{"formula": "zinc-blende GaAs", "sg": "F-43m", "case": "Os on Ga's site, charge 0, spin 1/2, about C3v symmetry, nucleus: As with 4 Ga at 2.45 Å, 6.12 Å from the atom with the most spin, mean of 3 alike", "xc": "r2SCAN on HSE06 geometries", "remark": "sensitive to the k-mesh; the isotropic part lacks core polarization; in a test radical the isotropic part was over 25% off the all-electron value", "⁷⁵As isotropic hfcc [MHz]": 57.0, "axial component T of the As-75 hyperfine tensor (A∥ = a_iso + 2T) [MHz]": 2.61}